Simulation summary

r2SCAN+rVV10 predicts that the (10-1) surface plane of In3BiS6 (P2_1/m, monoclinic) (top layer S, then In and S, from the bulk band edges) has an electron affinity (EA) of 4.30 eV. r2SCAN+rVV10 gives the (010) surface of C4H14MnN8O6 (P-1) (ending in O (out of HO) over H (out of HO) and H, from the bulk band edges) an electron affinity (EA) of 4.99 eV. HSE gives the (001) surface plane of Al2GaCu3Se6 (C2, monoclinic) (top layer CuAlSe2, then CuAlSe2 and CuAlSe2, from the bulk band edges) an electron affinity (EA) of 3.99 eV. r²SCAN gives the (010) surface plane of BaTeO3 (barium tellurite) (P2_1/m, monoclinic) (top layer O, then BaTeO, from the bulk band edges) an electron affinity (EA) of 2.85 eV.